We ran DD-PBE0 on HSE06 geometries on substitutional Pd on the Ti site (PdTi) in tetragonal TiSrO3 (charge -1, spin 1/2, about C1 symmetry, nucleus: Pd with 6 O at 1.99 to 2.13 Å, part of the defect and with the most spin) (remark: transition-metal guests' couplings missed their lab check; some of the distortion may be the host's own; the orbital term is left out, and may be large) and found that its axial ¹⁰⁵Pd hyperfine coupling b (A∥ = a + 2b) is -38.1 MHz.